Within r2SCAN+rVV10, a Xe atom (in FXe; bonded to F, and to C of the surface) of reacted XeF2 (split into CH3FXe (with CH3 from the slab, with no bond to the surface) and F (on Si)) on (101) surface of α-cristobalite SiO₂ with Si-CH₃ groups at a coverage of 4.9 nm⁻² (surface coverage 0.61 nm⁻²) (remark: other products may be lower) is found to have a bond length Xe-F of 2.17 Å, a bond length Xe-C (to the surface) of 2.22 Å and a height above the adsorbate-free surface's top heavy atom of 2.3 Å.